Simulation summary

We ran r2SCAN on Ba2MgZn3In4 [P-4m2] and found that its ⟨q_Bader⟩(Ba) is 1.22 e, its ⟨q_Bader⟩(Mg) is 1.35 e, its ⟨q_Bader⟩(Zn) is -0.38 e and its ⟨q_Bader⟩(In) is -0.66 e. We ran r2SCAN+rVV10 on orthorhombic Ba2InO [Cmcm] and found that its closest Ba–O contact distance is 2.63 angstrom and its minimum In–In interatomic distance is 3.19 angstrom. We ran r2SCAN on tetragonal TiV4W5 [P4/mmm] and found that its ⟨q_Bader⟩(Ti) is 1.17 e, its ⟨q_Bader⟩(V) is 0.73 e and its ⟨q_Bader⟩(W) is -0.82 e. We ran r2SCAN+U+rVV10 on tetragonal CuMoO6Te [P-42_1m] and found that its mean atomic volume is 12.8 A^3/atom. When CsLu2F7 [Cmmm] is calculated with r2SCAN, the ⟨q_Bader⟩(Cs) is 0.94 e, the ⟨q_Bader⟩(Lu) is 2.37 e and the ⟨q_Bader⟩(F) is -0.81 e. When monoclinic Au4MgY [C2/m] is calculated with r2SCAN, the ⟨q_Bader⟩(Y) is 1.82 e, the ⟨q_Bader⟩(Mg) is 1.64 e and the ⟨q_Bader⟩(Au) is -0.86 e. We ran r2SCAN+rVV10 on orthorhombic C15HClF10N2O2 [Cmc2_1] and found that its C 2p orbital occupancy per atom is 2.2, its centroid of the occupied C 2p PDOS (E_VBM = 0) is -5.77 eV, its H 1s orbital occupancy per atom is 0.6, its centroid of the occupied H 1s PDOS (E_VBM = 0) is -5.84 eV, its O 2p orbital occupancy per atom is 4.6 and its centroid of the occupied O 2p PDOS (E_VBM = 0) is -3.19 eV. When hexagonal GeSb2Ti6 [P-62m] is calculated with r2SCAN, the real part ε1 of the complex permittivity for 633 nm light is -3.9 and the ε2 at 633 nm is 15.